Simulation summary

Crystal	Space group	Case	Functional	Remark	Result
willemite-II Si3N4	I-43d	+3% biaxial strain in the (001) plane	r²SCAN+rVV10	-	energy difference ΔE with respect to the unstrained lattice 21.48 meV atom⁻¹; mean in-plane stress σ∥ (positive = tensile) 12.08 GPa
SrNiSnH	P4/nmm	-1.2% biaxial strain in the (100) plane	PET-OMat-S (machine-learned potential)	-	energy difference ΔE with respect to the unstrained lattice 1.284 meV atom⁻¹; mean in-plane stress σ∥ (positive = tensile) -0.832 GPa
A15 Nb3Au	-	-2% uniaxial strain along [111]	DFT (PBEsol)	-	energy difference ΔE with respect to the unstrained lattice 2.989 meV atom⁻¹; σ_uniaxial (tensile > 0) -2.785 GPa
Al3 C4 Ta2	P6_3/mmc	+2% uniaxial strain along [1-100], other dimensions held	PET-MAD-S 1.6 (machine-learned potential)	-	energy difference ΔE with respect to the unstrained lattice 5.808 meV atom⁻¹; σ_uniaxial (tensile > 0) 8.321 GPa
Ge3 Si1	P-4m2	+2% uniaxial strain along [001]	GFN1-xTB (tight binding)	-	energy difference ΔE with respect to the unstrained lattice 2.168 meV atom⁻¹; σ_uniaxial (tensile > 0) 1.488 GPa
low cristobalite (SiO2)	-	-1.5% biaxial strain in the (001) plane	non-SCC DFTB (tight binding)	-	energy difference ΔE with respect to the unstrained lattice 1.353 meV atom⁻¹; mean in-plane stress σ∥ (positive = tensile) -1.097 GPa
rhombohedral double perovskite Ba2BiTaO6	-	+1.6% biaxial strain in the (0001) plane, other dimensions held	DFT (r2SCAN)	-	energy difference ΔE with respect to the unstrained lattice 7.937 meV atom⁻¹; mean in-plane stress σ∥ (positive = tensile) 4.837 GPa
perovskite SrBiO3	-	+4.5% biaxial strain in the (001) plane	DFT (r2SCAN)	-	energy difference ΔE with respect to the unstrained lattice 42.50 meV atom⁻¹; mean in-plane stress σ∥ (positive = tensile) 9.422 GPa
Na3 Nb2 O9 Ta1	P-3m1	+3% biaxial strain in the (0001) plane, other dimensions held	SevenNet-l3i5 (machine-learned potential)	-	energy difference ΔE with respect to the unstrained lattice 28.17 meV atom⁻¹; mean in-plane stress σ∥ (positive = tensile) 11.12 GPa
Co1 Cu3	Pmmm	+3% biaxial strain in the (001) plane, other dimensions held	DFT (PBEsol)	doubtful	energy difference ΔE with respect to the unstrained lattice 23.59 meV atom⁻¹
Se1 Zn1	-	+2% biaxial strain in the (001) plane, other dimensions held	DFT (PBEsol)	-	energy difference ΔE with respect to the unstrained lattice 7.052 meV atom⁻¹; mean in-plane stress σ∥ (positive = tensile) 2.598 GPa
beta-TaNO	P21/c	-4.5% biaxial strain in the (001) plane, other dimensions held	PET-MAD-S 1.6 (machine-learned potential)	-	energy difference ΔE with respect to the unstrained lattice 103.0 meV atom⁻¹; mean in-plane stress σ∥ (positive = tensile) -37.49 GPa
Ni1 Pt1	P2	+1.6% uniaxial strain along [001]	MACE-MPA-0 (machine-learned potential)	-	energy difference ΔE with respect to the unstrained lattice 2.323 meV atom⁻¹; σ_uniaxial (tensile > 0) 3.408 GPa
Ge1 Si3	P2/m	-2.4% biaxial strain in the (100) plane	DFT (LDA)	-	energy difference ΔE with respect to the unstrained lattice 16.14 meV atom⁻¹; mean in-plane stress σ∥ (positive = tensile) -5.317 GPa
InGa2Al3P6	Pm	+0.5% biaxial strain in the (010) plane	GFN1-xTB (tight binding)	-	energy difference ΔE with respect to the unstrained lattice 0.446 meV atom⁻¹; mean in-plane stress σ∥ (positive = tensile) 0.632 GPa
zinc-blende ZnS	F-43m	+3% shear strain between [110] and [001]	DFT (PBEsol)	-	energy difference ΔE with respect to the unstrained lattice 2.630 meV atom⁻¹; shear stress 1.465 GPa
KFeSe2	C2/c	+2% biaxial strain in the (001) plane, other dimensions held	SevenNet-l3i5 (machine-learned potential)	-	energy difference ΔE with respect to the unstrained lattice 2.266 meV atom⁻¹; mean in-plane stress σ∥ (positive = tensile) 0.612 GPa
Al1 As1 Ga3 Sb3	R3m	-1.5% biaxial strain in the (0001) plane	PET-MAD-S 1.6+D3(BJ) (machine-learned potential)	-	energy difference ΔE with respect to the unstrained lattice 4.823 meV atom⁻¹; mean in-plane stress σ∥ (positive = tensile) -1.993 GPa
Ag1 Al1 S2	P3m1	+2% uniaxial strain along [1-100]	AM05	-	energy difference ΔE with respect to the unstrained lattice 2.157 meV atom⁻¹; σ_uniaxial (tensile > 0) 1.922 GPa
Cr1 O3	Ama2	+0.75% uniaxial strain along [001]	PBE+D3(BJ)	-	energy difference ΔE with respect to the unstrained lattice -0.028 meV atom⁻¹; σ_uniaxial (tensile > 0) 0.139 GPa
O8 Si3 Sn1	C2	+3% uniaxial strain along [010], other dimensions held	SevenNet-0 (machine-learned potential)	-	energy difference ΔE with respect to the unstrained lattice 1.338 meV atom⁻¹; σ_uniaxial (tensile > 0) 0.770 GPa
Zr4AgCu	C2/m	+0.75% biaxial strain in the (010) plane	MACE-MPA-0 (machine-learned potential)	-	energy difference ΔE with respect to the unstrained lattice 1.097 meV atom⁻¹; mean in-plane stress σ∥ (positive = tensile) 1.142 GPa
Hg2 Si2 Sr1	Imm2	+2.4% biaxial strain in the (001) plane, other dimensions held	SevenNet-l3i5 (machine-learned potential)	-	energy difference ΔE with respect to the unstrained lattice 8.702 meV atom⁻¹; mean in-plane stress σ∥ (positive = tensile) 2.329 GPa
27R-SiC	-	-1.5% uniaxial strain along [1-100]	Tersoff (force field)	-	energy difference ΔE with respect to the unstrained lattice 3.304 meV atom⁻¹; σ_uniaxial (tensile > 0) -6.814 GPa